Computed values

| crystal | space group | system | theory | remark | result |
|---|---|---|---|---|---|
| α-quartz SiO2 | P3221 | N on O's site next to interstitial H, net spin 1 μB at charge -1 and 0 μB at charge -2, in a metastable form at charge -2 | DD-r2SCAN | one charge is never the lowest (negative U); the pair isn't bound at some charges | ε(-1/-2) − Ev 8.04 eV; Ec − ε(-1/-2) 2.54 eV |
| hexagonal GeO2 | - | Au replacing Ge (AuGe) | G₀W₀@r2SCAN + r2SCAN relaxation energies | spin-orbit coupling matters here, and is left out; less sure for a partly filled d or f shell; a charge may not be stable; the host's gap may be too narrow; not converged with the cell's size; not checked against measurements | ε(+1/0) − Ev 2.04 eV |
| Mg3CdTe4 | P-43m | interstitial N, an ordered alloy | r2SCAN+rVV10 with HSE06 band edges | a lower state may be missing; spin-orbit coupling matters here, and is left out; the host's gap may be too narrow | ε(+1/0) − Ev 0.74 eV; Ec − ε(+1/0) 2.01 eV; ε(0/-1) − Ev 1.29 eV; Ec − ε(0/-1) 1.47 eV |
| ordered Hf0.5Zr0.5O2 | P21, #4 | Ta replacing Hf (TaHf), alloy with ordered site occupancies | HSE06 hybrid DFT | spin-orbit coupling matters here, and is left out; less sure for a partly filled d or f shell; a charge may not be stable; the carriers may be the host's own; the host's gap may be too narrow; this method missed its lab check | ε(-3/-4) − Ev 5.25 eV; Ec − ε(-3/-4) 0.49 eV |
| wurtzite AlN | P63mc | Al on N's site, net spin 2 μB at charge +2 and 3 μB at charge +1 | r2SCAN meta-GGA | this method missed its lab check | ε(+2/+1) − Ev 2.19 eV; Ec − ε(+2/+1) 2.72 eV |
| bixbyite In2O3 | - | vacancy-Hf pair (VO–HfIn), In site surrounded by 6 O atoms averaging 2.19 Å away, m_tot(q = +3) = 0 μB, m_tot(q = +2) = 1 μB | r2SCAN meta-GGA | the pair isn't bound at some charges; this method missed its lab check | ε(+3/+2) − Ev 1.49 eV; Ec − ε(+3/+2) 0.18 eV |
| GaAl3P4 | P-43m | interstitial Mo, an ordered alloy | DD-RSH-CAM | a lower state may be missing; less sure for a partly filled d or f shell; this method missed its lab check | ε(+2/+1) − Ev 0.70 eV; Ec − ε(+2/+1) 1.76 eV; ε(+1/0) − Ev 1.28 eV; Ec − ε(+1/0) 1.18 eV |
| Ir_Pt in free-standing monolayer 1T-PtSe2 | - | - | dielectric-dependent range-separated hybrid r2SCAN | a charge is only barely stable; such values missed their lab check | ε(+1/0) − Ev 0.14 eV; Ec − ε(+1/0) 2.34 eV; vacuum-referenced (+1/0) charge transition level -6.30 eV |
| interstitial Mn in amorphous HfO2 | - | mean of per-cell minimum-energy sites | HSE06 on r2SCAN geometries | not checked against measurements; a learned potential made the glass | ε(+4/+3) − Ev 0.84 eV; ε(+3/+2) − Ev 1.96 eV |
| Sb_S in free-standing monolayer 1T-ZrS2 | - | - | dielectric-dependent range-separated hybrid r2SCAN | such values missed their lab check | ε(+2/+1) − Ev 1.34 eV; Ec − ε(+2/+1) 1.52 eV; vacuum-referenced (+2/+1) charge transition level -6.17 eV; ε(+1/0) − Ev 1.54 eV; Ec − ε(+1/0) 1.32 eV; vacuum-referenced (+1/0) charge transition level -5.97 eV |
| 4H-SiC | P63mc | As on Si's site next to a vacancy of Si, in its lowest form at each charge | DD-r2SCAN | its two charges lie on unlike sites or axes; not checked against measurements | ε(-2/-3) − Ev 3.02 eV; pressure coefficient of ε(-2/-3) − EV 9 meV/GPa; pressure coefficient of EC − ε(-2/-3) -6 meV/GPa |
| Si2CN4 | Aea2, #41 | W replacing Si (WSi) | r2SCAN with HSE06 band edges | spin-orbit coupling matters here, and is left out; less sure for a partly filled d or f shell; the host's gap may be too narrow | ε(+2/+1) − Ev 1.43 eV; Ec − ε(+2/+1) 4.34 eV; ε(+1/0) − Ev 2.74 eV; Ec − ε(+1/0) 3.03 eV |
| cubic BAs | F-43m | Bi on B's site | HSE06 hybrid DFT | spin-orbit coupling matters here, and is left out | ε(+2/+1) − Ev 0.68 eV; Ec − ε(+2/+1) 1.15 eV; ε(+1/0) − Ev 1.13 eV; Ec − ε(+1/0) 0.69 eV |
| ordered Mg0.25Zn0.75Se | P-43m, #215 | interstitial W (W_i), alloy with ordered site occupancies | HSE06 hybrid DFT | a lower state may be missing; spin-orbit coupling matters here, and is left out; less sure for a partly filled d or f shell; the host's gap may be too narrow; this method missed its lab check | ε(+3/+2) − Ev 0.94 eV; Ec − ε(+3/+2) 1.70 eV; ε(+2/+1) − Ev 1.72 eV; Ec − ε(+2/+1) 0.92 eV; ε(+1/0) − Ev 2.41 eV; Ec − ε(+1/0) 0.23 eV |
| ordered GeSe0.75S0.25 | P-1, #2 | Sb replacing Ge (SbGe), ordered alloy, Wyckoff 2i, site coordination 1 S + 2 Se, d_avg = 2.53 Å | HSE06 hybrid DFT | this method missed its lab check | ε(+1/-1) − Ev 1.15 eV; Ec − ε(+1/-1) 0.32 eV |
| Ga adatom on a freestanding 2H-MoS2 monolayer | - | - | r2SCAN+rVV10 | depends on the cell's size; a carrier spreads over the cell; such values missed their lab check | ε(+1/0) − Ev 1.34 eV; Ec − ε(+1/0) 0.42 eV; vacuum-referenced (+1/0) charge transition level -4.82 eV |